According to r2SCAN+rVV10, BiPuRb2Te4 (P2/m) has a magnitude of the spin contribution to the plutonium magnetic moment in the presence of SOC of 4.78 μB.

At the r2SCAN+rVV10 level, GdSe3TlZn (Cmcm) shows a magnitude of the spin contribution to the gadolinium magnetic moment in the presence of SOC of 6.96 μB.

According to r2SCAN, InNiPdPt (F-43m) has a magnitude of the spin contribution to the nickel magnetic moment in the presence of SOC of 0.68 μB.

At the r2SCAN level, CoPt3 (P-6m2) shows a magnitude of the spin contribution to the cobalt magnetic moment in the presence of SOC of 2.28 μB and a total spin magnetic moment with spin-orbit coupling of 3.12 μB per formula unit.

At the r2SCAN+rVV10 level, MnRbTe3Y (Cmcm) shows a magnitude of the spin contribution to the manganese magnetic moment in the presence of SOC of 4.25 μB.

According to r2SCAN, As4Ba2Be2U (C2/m) has a magnitude of the spin contribution to the uranium magnetic moment in the presence of SOC of 1.85 μB and a total spin magnetic moment with spin-orbit coupling of 1.87 μB per formula unit.

According to r2SCAN, FeLa6Sn2 (P-62m) has a magnitude of the spin contribution to the iron magnetic moment in the presence of SOC of 2.87 μB.

At the r2SCAN level, CuMnSb2 (Amm2) shows a magnitude of the spin contribution to the manganese magnetic moment in the presence of SOC of 3.78 μB and a total spin magnetic moment with spin-orbit coupling of 3.66 μB per formula unit.

At the r2SCAN level, GeNpO5Rb (C2/c) shows a magnitude of the spin contribution to the neptunium magnetic moment in the presence of SOC of 1.67 μB.

According to r2SCAN, Ca2CeN4Ta (P2/m) has a magnitude of the spin contribution to the cerium magnetic moment in the presence of SOC of 0.28 μB.

According to r2SCAN+rVV10, Na3Pu2Se6Tl (C2/m) has a magnitude of the spin contribution to the plutonium magnetic moment in the presence of SOC of 4.04 μB.

At the r2SCAN+U+rVV10 level, I6InTiV (C2) shows a magnitude of the spin contribution to the titanium magnetic moment in the presence of SOC of 1.02 μB, a magnitude of the spin contribution to the vanadium magnetic moment in the presence of SOC of 2.68 μB and a total spin magnetic moment with spin-orbit coupling of 4.01 μB per formula unit.

At the r2SCAN level, AcCe2S8U (Pmmm) shows a magnitude of the spin contribution to the uranium magnetic moment in the presence of SOC of 1.04 μB.

According to r2SCAN+U, F6KMoSn (P3) has a magnitude of the spin contribution to the molybdenum magnetic moment in the presence of SOC of 1.68 μB.

According to r2SCAN+U, BiCr2O8Sb (Cmmm) has a magnitude of the spin contribution to the chromium magnetic moment in the presence of SOC of 2.42 μB.

At the r2SCAN level, CuO5PuSr (C2/c) shows a magnitude of the spin contribution to the copper magnetic moment in the presence of SOC of 0.28 μB, a magnitude of the spin contribution to the plutonium magnetic moment in the presence of SOC of 1.34 μB and a total spin magnetic moment with spin-orbit coupling of 0.93 μB per formula unit.

At the r2SCAN+U level, Rb2PuI4Br2 (C2/m) shows a magnitude of the spin contribution to the plutonium magnetic moment in the presence of SOC of 3.97 μB.

At the r2SCAN level, Na3Cr2PaSe6 (C2/m) shows a magnitude of the spin contribution to the chromium magnetic moment in the presence of SOC of 3.50 μB, a magnitude of the spin contribution to the protactinium magnetic moment in the presence of SOC of 0.57 μB and a total spin magnetic moment with spin-orbit coupling of 7.94 μB per formula unit.

According to r2SCAN, Fe2P2Yb (I4/mmm) has a magnitude of the spin contribution to the iron magnetic moment in the presence of SOC of 0.69 μB.

According to r2SCAN, TaFe4Ni (F-43m) has a magnitude of the spin contribution to the tantalum magnetic moment in the presence of SOC of 0.63 μB, a magnitude of the spin contribution to the iron magnetic moment in the presence of SOC of 2.45 μB, a magnitude of the spin contribution to the nickel magnetic moment in the presence of SOC of 0.70 μB and a total spin magnetic moment with spin-orbit coupling of 9.16 μB per formula unit.

At the r2SCAN level, Li2NpO6Zr (R3) shows a magnitude of the spin contribution to the neptunium magnetic moment in the presence of SOC of 0.95 μB.

At the r2SCAN level, FeHfRuSc (F-43m) shows a magnitude of the spin contribution to the iron magnetic moment in the presence of SOC of 1.08 μB.

At the r2SCAN level, AuCu3-type GdSn3 shows a magnitude of the spin contribution to the gadolinium magnetic moment in the presence of SOC of 7.10 μB.

At the r2SCAN+U+rVV10 level, Br3FrV (P63/mmc) shows a magnitude of the spin contribution to the vanadium magnetic moment in the presence of SOC of 2.55 μB.